Computed values

| Formula | Symmetry | Theory | Remark | Result |
|---|---|---|---|---|
| intermetallic Fe6PtGa | P4/mmm, #123 | r2SCAN meta-GGA | - | largest site-resolved magnetic moment 3.14 μ_B; magnetisation μ0M 1.95 T; modulus of the electron spin polarization P(EF) 50 %; magnetic energy difference ΔE = E_other − EFM (lowest-energy other order) 71 meV per magnetic atom |
| intermetallic MnPdGa | P63/mmc, #194 | r2SCAN meta-GGA | - | largest site-resolved magnetic moment 4.13 μ_B; magnetisation μ0M 1.05 T; modulus of the electron spin polarization P(EF) 5 %; magnetic energy difference ΔE = E_other − EFM (lowest-energy other order) 50 meV per magnetic atom |
| scandium ruthenium silicide ScRu2Si2 | Pbcm, #57 | r2SCAN meta-GGA | - | largest site-resolved magnetic moment 0.66 μ_B; magnetisation μ0M 0.00 T; modulus of the electron spin polarization P(EF) 0.0 %; magnetic energy difference ΔE = E_other − EFM (lowest-energy other order) -10 meV per magnetic atom |
| VLaO2N | Pna21, #33 | r2SCAN meta-GGA | - | largest site-resolved magnetic moment 0.71 μ_B; magnetisation μ0M 0.00 T; magnetic energy difference ΔE = E_other − EFM (lowest-energy other order) -31.4 meV per magnetic atom |
| sodium manganese telluride NaMnTe2 | P-3m1, #164 | r2SCAN meta-GGA | the magnetic order is undecided | largest site-resolved magnetic moment 4.16 μ_B; magnetisation μ0M 0.43 T; modulus of the electron spin polarization P(EF) 99 %; magnetic energy difference ΔE = E_other − EFM (lowest-energy other order) 3 meV per magnetic atom |
| Sr2Mn2SbAs3 | Imm2 | r2SCAN+rVV10 | - | largest site-resolved magnetic moment 3.92 μ_B; magnetisation μ0M 0.00 T; magnetic energy difference ΔE = E_other − EFM (lowest-energy other order) -451 meV per magnetic atom |
| gadolinium iridium tin boride Gd2Ir5SnB2 | P4/mbm, #127 | r2SCAN meta-GGA | - | largest site-resolved magnetic moment 6.99 μ_B; magnetisation μ0M 1.08 T; modulus of the electron spin polarization P(EF) 0.0 %; magnetic energy difference ΔE = E_other − EFM (lowest-energy other order) 5 meV per magnetic atom |
| manganese rhodium germanide Mn2Rh3Ge | I4/mmm, #139 | r2SCAN+rVV10 | - | largest site-resolved magnetic moment 3.93 μ_B; magnetisation μ0M 1.30 T; modulus of the electron spin polarization P(EF) 52 %; magnetic energy difference ΔE = E_other − EFM (lowest-energy other order) 26 meV per magnetic atom |